DFT results

- In3Ga2PSb4 (space group R3m): DFT (r2SCAN) formation energy -0.2 eV/atom
- PtMn (space group P4/mmm), Si substituting for Pt, 1 in 16: DFT (r2SCAN) (remark: doubtful: the run may have ended in a false, metastable or unconverged electronic or spin state) N(E) within ~0.4 eV of E<sub>F</sub> 0.355 states/eV per atom, max. atomic spin moment m<sub>s</sub> 4.005 μ_B
- BiAm (space group R-3m), Ge on the Bi site (GeBi), on 1 of 14 sublattice sites: DFT (PBEsol) N(E) within ~0.4 eV of E<sub>F</sub> 2.222 states/eV per atom, net spin magnetization integrated over the cell 0.000 μ_B, max. atomic spin moment m<sub>s</sub> 6.311 μ_B
- CuSiAsS (space group R3m), (11-20) slab, d<sub>slab</sub> = 9.4 Å: hybrid DFT (HSE06) theoretical minimum direct band gap 1.247 eV
- ZnBeTe<sub>2</sub> (space group Pmc2<sub>1</sub>): PET-MAD-S 1.6 (machine-learned potential) bulk modulus K 50 GPa
- Al<sub>2</sub>S<sub>2</sub>Se (space group I4<sub>1</sub>md), neutral S vacancy (VS), 40-atom supercell, referenced to the pure elements: hybrid DFT (HSE06) E<sub>f</sub> 3.8 eV
- Sn<sub>2</sub>ZrHfSe<sub>8</sub> (space group P3m1), S on the Se site (SSe) (site 7 of 8), on 1 of 32 sublattice sites: DFT (PBEsol) (remark: doubtful: it includes the strain energy of another functional's geometry) substitutional energy -0.4 eV
- AlZr<sub>3</sub>Se (space group Cmcm): DFT (PBEsol) Debye temperature from elastic wave velocities 357.0 K
- AuAg4In (space group C2/m): DFT (r2SCAN) unit cell dimension a 9.201 angstrom, unit cell dimension b 4.258 angstrom, lattice parameter c 5.789 angstrom, density 11.43 g/cm3, mean NN distance 2.876 angstrom, lattice angle β of the conventional cell 107.8 °
- ordered Zr<sub>0.5</sub>Ti<sub>0.5</sub>Sb (space group P2<sub>1</sub>), neutral interstitial Ti (Ti<sub>i</sub>), 32-atom supercell, referenced to the pure elements: hybrid DFT (HSE06) (remark: doubtful: it includes the strain energy of another functional's geometry) E<sub>f</sub> 2.7 eV
- NiPd<sub>3</sub>Sb<sub>8</sub> (space group R-3), neutral C at an interstitial site (C<sub>i</sub>), 24 atoms/cell: rev-vdW-DF2 N(E) within ~0.4 eV of E<sub>F</sub> 0.403 states/eV per atom
- Al<sub>3</sub>In<sub>2</sub>P<sub>2</sub>As<sub>3</sub> (space group Cm), neutral Al vacancy (VAl) (next to 2 As and 2 P), 30-atom supercell, referenced to the pure elements: DFT-LDA (remark: doubtful: it includes the strain energy of another functional's geometry) E<sub>f</sub> 4.5 eV